Calculated properties

1. CaCuTeF (P4/nmm, no. 129), biaxially strained by +1.5% in the (001) plane: r2SCAN (remark: without LO-TO splitting) highest optical phonon frequency at Γ 276 cm-1
2. Li2RaGeSe4 (I-42m, no. 121), biaxially strained by +1.6% in the (001) plane: r2SCAN (remark: without LO-TO splitting) highest optical phonon frequency at Γ 281 cm-1